Simulation summary

When ZrCl4 adsorbed on a full inhibitor layer of (dimethylamino)trimethylsilane (bound by SiMe3(NMe2) + H* → SiC3H9* + C2H7N; 2.8 per nm²), less one molecule per cell, on amorphous SiO2 surface with an OH density of 4.1 nm⁻² (supercell area 1.45 nm², p_gas = 10 Pa) is calculated with transition-state theory on HSE06-D3(BJ)//r2SCAN+rVV10 (remark: not checked against measurements; one patch of a glass that a learned potential made; the slab has a lower form; with estimated vibrations), the log10 of the fractional coverage of physisorbed or chemisorbed intact molecules in equilibrium with the gas at 250 °C, not counting reactions is -3.5.
When (1-ethyl-1,4-cyclohexadiene)(ethylbenzene)ruthenium adsorbed on a full inhibitor layer of butylphosphonic acid (bound by BuPO3H2 → PC4H10O3* + ½ H2; 5.6 per nm²), less one molecule per cell, on bare TiN(100) surface (supercell area 1.78 nm², p_gas = 10 Pa) is calculated with transition-state theory on optB88-vdW//r2SCAN+rVV10 (remark: not checked against measurements; its electronic state is in doubt; with estimated vibrations), the log10 of the fractional coverage of physisorbed or chemisorbed intact molecules in equilibrium with the gas at 250 °C, not counting reactions is -8.5.
When WF6 adsorbed on a full inhibitor layer of acetic acid (bound by AcOH + OH* → C2H3O2* + H2O; 5.4 per nm²) on amorphous Al2O3 surface with an OH density of 7.2 nm⁻² (supercell area 1.11 nm², p_gas = 10 Pa) is calculated with transition-state theory on r2SCAN+rVV10 (remark: not checked against measurements; one patch of a glass that a learned potential made; the reference layer relaxed to a lower form; the slab has a lower form; with estimated vibrations), the log10 of the fractional coverage of physisorbed or chemisorbed intact molecules in equilibrium with the gas at 400 °C, not counting reactions is -10.3.
When H2O adsorbed on a full inhibitor layer of acetic acid (bound by AcOH → C2H3O* + O* + ½ H2; 3.9 per nm²) on clean Mo(110) surface (supercell area 1.54 nm², p_gas = 10 Pa) is calculated with transition-state theory on rev-vdW-DF2//r2SCAN+rVV10 (remark: r2SCAN+rVV10 missed its lab check on layers' densities and losses), the log10 of the fractional coverage of physisorbed or chemisorbed intact molecules in equilibrium with the gas at 250 °C, not counting reactions is -7.1.